With ωB97X-D3(BJ), we obtain for gaseous W(NtBu)⁻ (quartet, anion of: (tert-butylimido)tungsten) an E_ZPE of 3.412 eV.
Calculations on substitutional N on the O site in amorphous In-Ga-O (In:Ga = 1:2) (at an O site with original bond lengths of 1.81 and 1.86 Å (Ga–O) and 2.06 Å (In–O)) with HSE06 hybrid DFT (remark: a learned potential made the glass; not checked against measurements, and a related check on crystals missed; one site in one model) yield an incorporation energy of ½N2 into the O vacancy (initial charge 0, final charge -1, Fermi energy at the CBM, negative if exothermic) of 0.49 eV and an incorporation energy of ½N2 into the O vacancy (initial charge +2, final charge -1, Fermi energy at the CBM, negative if exothermic) of -0.55 eV.
With r2SCAN+rVV10, we obtain for a rearranged form of bare β-Si3N4(0001), after replacing 0.7 N per nm² by 3 Cl each (1.50 nm² cell) (remark: a rebuilt layer, which a real surface needn't reach) a Bader charge state (average net charge) of newly added Cl attached to 1 Si of -0.78 e and a mean bonded Cl-Si interatomic distance, added Cl attached to 1 Si of 2.028 Å.
With PBEsol on r2SCAN+rVV10 geometries, we obtain for a tetragonal P42/nmc ZrO2 (100) film sandwiched between W(110) electrodes under short-circuit conditions (8 cation planes thick, clamped to the polar phase's lattice, pseudocubic indices, fourfold axis in the plane along the polar phase's long axis, bcc W strained to fit the film, abrupt single-domain model) (remark: the same calculation in HSE06 missed its lab check) an interfacial EC − EF (top and bottom average) of 0.70 eV and a hole barrier height averaged over both interfaces of 3.35 eV.